DFT results

crystal, space group, case, functional, result
Al4GeO8, C2/m, +1% uniaxial strain along [100], DFT (PBEsol), ΔE vs. the undeformed cell 0.486 meV per atom; uniaxial tensile stress (negative in compression) 1.581 GPa
α-O3SiSr, C2/c, "+1.6% biaxial strain in the (100) plane, other dimensions held", rigid-ion Morse (force field), ΔE vs. the undeformed cell 3.513 meV per atom; mean in-plane normal stress in the tension-positive convention 2.174 GPa
Al2InP2Sb, P3m1, +3.6% biaxial strain in the (0001) plane, PET-OMAD-S (machine-learned potential), ΔE vs. the undeformed cell 22.73 meV per atom; mean in-plane normal stress in the tension-positive convention 3.923 GPa
SiSn, P3m1, +1.2% biaxial strain in the (10-10) plane, GFN1-xTB (tight binding), ΔE vs. the undeformed cell 2.072 meV per atom; mean in-plane normal stress in the tension-positive convention 1.081 GPa
Mg2Si, Fm-3m, +2% biaxial strain in the (111) plane, SevenNet-0+D3(BJ) (machine-learned potential), ΔE vs. the undeformed cell 5.155 meV per atom; mean in-plane normal stress in the tension-positive convention 1.892 GPa
CN, Pnnm, -0.5% uniaxial strain along [010], r2SCAN meta-GGA, ΔE vs. the undeformed cell 0.233 meV per atom; uniaxial tensile stress (negative in compression) -2.447 GPa
Pb2SeTe, Pmm2, "+2.4% uniaxial strain along [010], other dimensions held", GFN1-xTB (tight binding), ΔE vs. the undeformed cell 12.10 meV per atom; uniaxial tensile stress (negative in compression) 5.485 GPa
AgCaSe4SrY, P2/m, -0.8% biaxial strain in the (001) plane, MACE-MPA-0 (machine-learned potential), ΔE vs. the undeformed cell 0.914 meV per atom; mean in-plane normal stress in the tension-positive convention -0.686 GPa